Calculated properties

crystal & space group & case & theory & remark & result \\
\hline
ordered Hf$_{0.5}$Zr$_{0.5}$O$_2$ & Pc, #7 & oxygen vacancy complexed with hydrogen in an interstitial position, ordered alloy structure & PBE0 & - & E(-/2-) - E$_{VBM}$ 5.58 eV; E(2-/3-) - E$_{VBM}$ 5.78 eV \\
CdCsP$_3$O$_9$ & Pnma, #62 & interstitial cadmium, growth conditions giving the lowest defect formation energy & r²SCAN with HSE06 band edges & further charges may be stable & ΔH$_f$ (E$_F$ = E$_{VBM}$ + E$_g$/2) 1.85 eV \\